First-principles data

1. CdZnO2 (P3m1), (11-20) surface, 6.8 Å film: PBEsol electron affinity 4.97 eV
2. HfSn2GeO8 (Immm), In substituting for Sn, 1 in 4: MS2 (remark: doubtful: it includes the strain energy of another functional's geometry) substitution energy 2.71 eV